Computed values

crystal; case; theory; remark; result
surface step Si2H6* + F* → SiH3SiH2* + HF* on the (111) face of molybdenum; -; harmonic transition-state theory on r²SCAN+rVV10//rev-vdW-DF2; "the same calculation in rev-vdW-DF2 missed its lab check on barriers; the path may rise further; only an estimate, as no saddle converged; further bonds break past the saddle"; "lg(k_f/s⁻¹) at 200 °C, site-normalised, unit coverages 12.6; lg(k_f/s⁻¹) at 300 °C, site-normalised, unit coverages 12.5; lg(k_f/s⁻¹) at 400 °C, site-normalised, unit coverages 12.5; log10 of the site-normalized backward rate constant in s⁻¹ at unit coverages, 300 °C 10.7"
the reaction SiH2Cl* → SiHCl* + H* on Ir(111); -; harmonic transition-state theory on rev-vdW-DF2; "this method missed its lab check on barriers; the saddle is mainly another motion than the bond's breaking"; "base-10 logarithm of the forward reaction rate constant in s⁻¹ at 200 °C 11.8; base-10 logarithm of the forward reaction rate constant in s⁻¹ at 300 °C 11.9; base-10 logarithm of the forward reaction rate constant in s⁻¹ at 400 °C 12.0; log10 of the site-normalized backward rate constant in s⁻¹ at unit coverages, 300 °C 3.6"
elementary step Rh(CH2CHCH2)2(CH2CHCH)* + * → Rh(CH2CHCH2)2* + CH2CHCH* on Rh(211); -; harmonic transition-state theory on rev-vdW-DF2; "this method missed its lab check on barriers; the saddle is mainly another motion than the bond's breaking"; "base-10 logarithm of the forward reaction rate constant in s⁻¹ at 200 °C 11.3; base-10 logarithm of the forward reaction rate constant in s⁻¹ at 300 °C 11.6; base-10 logarithm of the forward reaction rate constant in s⁻¹ at 400 °C 11.8; log10 of the site-normalized backward rate constant in s⁻¹ at unit coverages, 300 °C 7.4"
the reaction CH3CH* → CH3C* + H* on Co/Si-terminated CoSi2(110); -; harmonic transition-state theory on rev-vdW-DF2; "this method missed its lab check on barriers; a much lower path may exist"; "base-10 logarithm of the forward reaction rate constant in s⁻¹ at 200 °C 0.6; base-10 logarithm of the forward reaction rate constant in s⁻¹ at 300 °C 2.8; base-10 logarithm of the forward reaction rate constant in s⁻¹ at 400 °C 4.4; log10 of the site-normalized backward rate constant in s⁻¹ at unit coverages, 300 °C 4.8"
the reaction CHCCHCCCHCHO* + O* → CHCCHCCCHCO* + OH* on Ru(10-11); -; harmonic transition-state theory on rev-vdW-DF2; "this method missed its lab check on barriers; a lower path, on which other bonds change too, may exist; the barrier may be far too high, as the path may not begin at the reactant's lowest pose"; "lg(k_f/s⁻¹) at 200 °C, site-normalised, unit coverages -3.9; lg(k_f/s⁻¹) at 300 °C, site-normalised, unit coverages -1.0; lg(k_f/s⁻¹) at 400 °C, site-normalised, unit coverages 1.1; log10 of the site-normalized backward rate constant in s⁻¹ at unit coverages, 300 °C -1.4"
SiI4* → SiI3* + I* on the Si-terminated NbSi2(10-12) surface; -; harmonic transition-state theory on rev-vdW-DF2; "this method missed its lab check on barriers; it probably has a faster way to split"; "base-10 logarithm of the forward reaction rate constant in s⁻¹ at 200 °C 11.1; base-10 logarithm of the forward reaction rate constant in s⁻¹ at 300 °C 11.4; base-10 logarithm of the forward reaction rate constant in s⁻¹ at 400 °C 11.6; log10 of the site-normalized backward rate constant in s⁻¹ at unit coverages, 300 °C -3.3; log10 of the reactive uptake coefficient per gas-surface collision at T = 300 °C 0.0"
splitting of SiCl2CH2CHCH2* into CH2CHCH2* + SiCl2* on the mixed cobalt/silicon-terminated CoSi(100) surface; -; harmonic transition-state theory on optB88-vdW//rev-vdW-DF2; the same calculation in rev-vdW-DF2 missed its lab check on barriers; "base-10 logarithm of the forward reaction rate constant in s⁻¹ at 200 °C 3.4; base-10 logarithm of the forward reaction rate constant in s⁻¹ at 300 °C 5.1; base-10 logarithm of the forward reaction rate constant in s⁻¹ at 400 °C 6.2; log10 of the site-normalized backward rate constant in s⁻¹ at unit coverages, 300 °C 8.9"
the reaction AlFI2* → AlFI* + I* on Al-terminated γ-TiAl(110); -; harmonic transition-state theory on optB88-vdW//rev-vdW-DF2; the same calculation in rev-vdW-DF2 missed its lab check on barriers; "base-10 logarithm of the forward reaction rate constant in s⁻¹ at 200 °C 10.7; base-10 logarithm of the forward reaction rate constant in s⁻¹ at 300 °C 11.0; base-10 logarithm of the forward reaction rate constant in s⁻¹ at 400 °C 11.2; log10 of the site-normalized backward rate constant in s⁻¹ at unit coverages, 300 °C 12.0; log10 of the reactive uptake coefficient per gas-surface collision at T = 300 °C 0.0"
reaction CH2CH* → CH2* + CH* on Si/Ti-terminated C54-TiSi2(131) (axes a < b < c); -; harmonic transition-state theory on rev-vdW-DF2; this method missed its lab check on barriers; "base-10 logarithm of the forward reaction rate constant in s⁻¹ at 200 °C 0.4; base-10 logarithm of the forward reaction rate constant in s⁻¹ at 300 °C 2.6; base-10 logarithm of the forward reaction rate constant in s⁻¹ at 400 °C 4.2; log10 of the site-normalized backward rate constant in s⁻¹ at unit coverages, 300 °C 1.4"
the reaction Ta(CH3)2Cl2* → Ta(CH3)Cl2* + CH3* on Si-terminated TaSi2(10-12); -; harmonic transition-state theory on rev-vdW-DF2; "this method missed its lab check on barriers; the surface itself rearranges; the saddle has no imaginary mode on a rigid slab; the saddle is mainly another motion than the bond's breaking"; "base-10 logarithm of the forward reaction rate constant in s⁻¹ at 200 °C 9.8; base-10 logarithm of the forward reaction rate constant in s⁻¹ at 300 °C 10.3; base-10 logarithm of the forward reaction rate constant in s⁻¹ at 400 °C 10.7; log10 of the site-normalized backward rate constant in s⁻¹ at unit coverages, 300 °C -0.8"
reaction chain-C6* → CCCCC* + C* on Ni/Si-terminated NiSi(111); chain-C6: a chain of bare carbon atoms; harmonic transition-state theory on optB88-vdW//rev-vdW-DF2; "the same calculation in rev-vdW-DF2 missed its lab check on barriers; the surface itself rearranges"; "base-10 logarithm of the forward reaction rate constant in s⁻¹ at 200 °C -3.7; base-10 logarithm of the forward reaction rate constant in s⁻¹ at 300 °C -0.4; base-10 logarithm of the forward reaction rate constant in s⁻¹ at 400 °C 1.8; log10 of the site-normalized backward rate constant in s⁻¹ at unit coverages, 300 °C 0.2"
Mo(OH)* → MoO* + H* on the Si-terminated Mo3Si(110) surface; -; harmonic transition-state theory on RPBE//rev-vdW-DF2; the barrier may be too low, as DFT didn't follow the whole path; "base-10 logarithm of the forward reaction rate constant in s⁻¹ at 200 °C -1.3; base-10 logarithm of the forward reaction rate constant in s⁻¹ at 300 °C 1.1; base-10 logarithm of the forward reaction rate constant in s⁻¹ at 400 °C 2.7; log10 of the site-normalized backward rate constant in s⁻¹ at unit coverages, 300 °C 3.8"
dissociation of SiBrI3* into SiBrI2* and I* on the Si-terminated TiSi(210) surface (lattice parameters b < c < a); -; harmonic transition-state theory on optB88-vdW//rev-vdW-DF2; "the same calculation in rev-vdW-DF2 missed its lab check on barriers; an adsorbate has partly split; it probably has a faster way to split; further bonds break past the saddle"; "base-10 logarithm of the forward reaction rate constant in s⁻¹ at 200 °C 10.7; base-10 logarithm of the forward reaction rate constant in s⁻¹ at 300 °C 11.0; base-10 logarithm of the forward reaction rate constant in s⁻¹ at 400 °C 11.2"
elementary step SiH3F* → SiH2F* + H* on the Si-terminated (011) surface of MnP-type RhSi (axes b < a < c); -; harmonic transition-state theory on rev-vdW-DF2; "this method missed its lab check on barriers; no saddle was found on the path"; "base-10 logarithm of the forward reaction rate constant in s⁻¹ at 200 °C 11.0; base-10 logarithm of the forward reaction rate constant in s⁻¹ at 300 °C 11.7; base-10 logarithm of the forward reaction rate constant in s⁻¹ at 400 °C 12.2; log10 of the site-normalized backward rate constant in s⁻¹ at unit coverages, 300 °C 4.3; log10 of the reactive uptake coefficient per gas-surface collision at T = 300 °C -0.1"
PF2(ads) → PF(ads) + F(ads) on the Co(0001) surface; -; harmonic transition-state theory on r²SCAN+rVV10//rev-vdW-DF2; the same calculation in rev-vdW-DF2 missed its lab check on barriers; "base-10 logarithm of the forward reaction rate constant in s⁻¹ at 200 °C 2.3; base-10 logarithm of the forward reaction rate constant in s⁻¹ at 300 °C 4.2; base-10 logarithm of the forward reaction rate constant in s⁻¹ at 400 °C 5.5; log10 of the site-normalized backward rate constant in s⁻¹ at unit coverages, 300 °C 2.6"
splitting of chemisorbed CCN into adsorbed C2 and a nitrogen adatom on Si-terminated MoSi2(112) with the tetragonal structure; -; harmonic transition-state theory on rev-vdW-DF2; "this method missed its lab check on barriers; a much lower path may exist"; "base-10 logarithm of the forward reaction rate constant in s⁻¹ at 200 °C -5.1; base-10 logarithm of the forward reaction rate constant in s⁻¹ at 300 °C -2.0; base-10 logarithm of the forward reaction rate constant in s⁻¹ at 400 °C 0.2"
bond-breaking step that turns adsorbed AlClF2 into adsorbed AlClF plus fluorine adatom on Al/Ir-terminated IrAl(110); -; harmonic transition-state theory on optB88-vdW//rev-vdW-DF2; the same calculation in rev-vdW-DF2 missed its lab check on barriers; "base-10 logarithm of the forward reaction rate constant in s⁻¹ at 200 °C 5.4; base-10 logarithm of the forward reaction rate constant in s⁻¹ at 300 °C 6.8; base-10 logarithm of the forward reaction rate constant in s⁻¹ at 400 °C 7.7; log10 of the site-normalized backward rate constant in s⁻¹ at unit coverages, 300 °C 11.6; log10 of the reactive uptake coefficient per gas-surface collision at T = 300 °C 0.0"
elementary step CHCHCCHC* + * → CHCCHC* + CH* on Ni(111); -; harmonic transition-state theory on r²SCAN+rVV10//rev-vdW-DF2; "the same calculation in rev-vdW-DF2 missed its lab check on barriers; the barrier may be too low, as DFT didn't follow the whole path"; "base-10 logarithm of the forward reaction rate constant in s⁻¹ at 200 °C -0.7; base-10 logarithm of the forward reaction rate constant in s⁻¹ at 300 °C 1.7; base-10 logarithm of the forward reaction rate constant in s⁻¹ at 400 °C 3.4; log10 of the site-normalized backward rate constant in s⁻¹ at unit coverages, 300 °C 4.2"
reaction Al(N(CH3)2)(EtCp)* → Al(EtCp)* + N(CH3)2* on Al/Ni-terminated NiAl(110); -; harmonic transition-state theory on r²SCAN+rVV10//rev-vdW-DF2; the same calculation in rev-vdW-DF2 missed its lab check on barriers; "base-10 logarithm of the forward reaction rate constant in s⁻¹ at 200 °C 5.1; base-10 logarithm of the forward reaction rate constant in s⁻¹ at 300 °C 6.4; base-10 logarithm of the forward reaction rate constant in s⁻¹ at 400 °C 7.4; log10 of the site-normalized backward rate constant in s⁻¹ at unit coverages, 300 °C 9.2"
Al–amidinate cleavage on Al/Rh-terminated RhAl(110) (Al(N(CH3)2)2(Me-amd)* → Al(N(CH3)2)2* + Me-amd*); Me-amd: N,N'-dimethylacetamidinate; harmonic transition-state theory on optB88-vdW//rev-vdW-DF2; "the same calculation in rev-vdW-DF2 missed its lab check on barriers; the barrier may be far too high, as the path may not begin at the reactant's lowest pose"; "base-10 logarithm of the forward reaction rate constant in s⁻¹ at 200 °C 9.3; base-10 logarithm of the forward reaction rate constant in s⁻¹ at 300 °C 10.1; base-10 logarithm of the forward reaction rate constant in s⁻¹ at 400 °C 10.7; log10 of the site-normalized backward rate constant in s⁻¹ at unit coverages, 300 °C 8.4; log10 of the reactive uptake coefficient per gas-surface collision at T = 300 °C 0.0"
fragmentation of adsorbed SiF2N(CH3)2 into N(CH3)2 and SiF2 adspecies on Si-terminated NiSi2(111); -; harmonic transition-state theory on rev-vdW-DF2; this method missed its lab check on barriers; "base-10 logarithm of the forward reaction rate constant in s⁻¹ at 200 °C 7.2; base-10 logarithm of the forward reaction rate constant in s⁻¹ at 300 °C 8.3; base-10 logarithm of the forward reaction rate constant in s⁻¹ at 400 °C 9.0; log10 of the site-normalized backward rate constant in s⁻¹ at unit coverages, 300 °C 9.4"
elementary step Pt(CO)2* → Pt(CO)* + CO* on Si-terminated PtSi(011) (b < a < c setting); -; harmonic transition-state theory on RPBE//rev-vdW-DF2; -; "base-10 logarithm of the forward reaction rate constant in s⁻¹ at 200 °C 4.4; base-10 logarithm of the forward reaction rate constant in s⁻¹ at 300 °C 5.7; base-10 logarithm of the forward reaction rate constant in s⁻¹ at 400 °C 6.7; log10 of the site-normalized backward rate constant in s⁻¹ at unit coverages, 300 °C 7.3"